First-principles data

Calculations on gallium on the magnesium site (site 1 of 4) in AlIn2Mg9 (space group P4/mmm) (1-in-36 replacement) with optB88-vdW yield a density of states N(E) averaged over approximately EF ± 0.4 eV of 0.395 states/eV per atom. With optB88-vdW, we obtain for NiV3 (space group Pm-3n) a density of states N(E) averaged over approximately EF ± 0.4 eV of 1.362 states/eV per atom.